## ordered Cd0.2Mg0.1Zn0.7Te [No. 6]
DFT-LDA results
electron effective mass: 0.08 m₀

## CGe2N4O2Si [No. 1]
DFT (r2SCAN) results
electron effective mass: 0.55 m₀

## AlNbO8TaY [No. 3]
DFT (PBE) results
electron effective mass: 3.86 m₀

## AlInN4ScY [No. 25]
DFT-LDA results
electron effective mass: 0.69 m₀